Task: estimate the rev-vdW-DF2 result for Sb substituting for Se (site 3 of 3) in SnGe3SSe3 (Pm) (16.7% Sb).
Answer: length of lattice vector a 4.303 angstrom, cell parameter along the b axis 3.943 angstrom, cell length c 11.46 angstrom, average distance from the dopant site to its 3 nearest neighbors 2.888 angstrom and volumetric strain based on volume per atom 1.544 %

Experimentally, bulk PbTe (rocksalt, Fm-3m) has a smallest direct gap of 0.32 eV (300 K).
Task: estimate the WC result for the (001) surface of rock-salt PbTe (Fm-3m) (16.1 Å film).
Answer: theoretical direct band gap 0.681 eV

Q: What does DFT (LDA) give for a film, in (100) orientation, of sodium sulfhydrate (NaHS) (ca. 11 Å thick, in the ordered crystal's own setting, outermost Na sites occupied by Ag)?
A: The EA is 4.43 eV.

Q: What does PET-OMat-S (machine-learned potential) give for neutral Si on the C site in CSi7 (Amm2) (32-atom supercell, Si-rich conditions)?
A: The E_f is -0.02 eV.

Q: What does DFT-PBEsol give for rutile vanadium(IV) oxide (P42/mnm)?
A: The magnetic moment per atom is 0.33 Bohr magnetons per atom.

Q: What does DFT (r2SCAN) give for a neutral In vacancy in Ag3In (P-3m1) (36-atom cell)?
A: The near-Fermi-level density of states (DOS, window half-width ≈ 0.4 eV) is 0.299 states/eV per atom.

Task: estimate the DFT (r2SCAN) result for a (110) slab of 3C-carborundum (6.2 Å thick hydrogen-passivated film).
Answer: EA 2.48 eV

Task: estimate the SevenNet-l3i5 (machine-learned potential) result for HfTi3S7O (Amm2).
Answer: enthalpy of formation -1.43 eV per atom

Q: What does PBE+D3(BJ) give for an isolated sheet of InNbP2Br2 (Pm) (thickness of 2 layers)?
A: The theoretical direct band gap is 0.638 eV.

Task: estimate the PET-MAD-S 1.6+D3(BJ) (machine-learned potential) result for ordered ZnS0.5Se0.25Te0.25 (Cm).
Answer: mean atomic volume 22.0 Å^3/atom

Task: estimate the MACE-MPA-0 (machine-learned potential) result for SrSnPb2 (P4/mmm).
Answer: B_0 33 GPa

Experimentally, Ga2O3 (C2/m) has a smallest direct gap of 4.9 eV (β, ARPES).
Task: estimate the HSE06@PBE result for β-gallium sesquioxide (C2/m).
Answer: theoretical direct band gap 4.023 eV

Task: estimate the DFT-PBEsol result for Bi replacing Sn in K2SnAs2 (C2/c) (1 of 6 replaced) (remark: doubtful: it relaxed to a cell whose proportions differ from the given one's by over 8%).
Answer: M_tot per cell 1.001 μ_B and largest local spin magnetic moment μ_spin 0.086 μ_B

Task: estimate the PBE+D3(BJ) result for an isolated sheet of 1T-titanium(IV) selenide (thickness of 3 layers).
Answer: cleavage energy E_cl 0.61 J/m^2

Task: estimate the TPSS result for the (100) surface of InGa2N3 (Cmc21) (14.9 Å film) (remark: doubtful: it includes the strain energy of another functional's geometry).
Answer: surface energy per unit area 1.66 J/m^2

Task: estimate the DFT-PBEsol result for the (010) surface of CaMgF4 (Cmmm) (10.7 Å film).
Answer: VBM depth below vacuum 8.02 eV